Within r²SCAN + SOC, CaB2O4 [Pbcn] is found to have a spin splitting ΔEVB of 0.00 meV, a valence-band spin-splitting constant of 0.00 eV Å, a SOC-induced conduction-band spin splitting of 0.00 meV and a SOC-induced spin-splitting parameter α (conduction band) of 0.00 eV Å.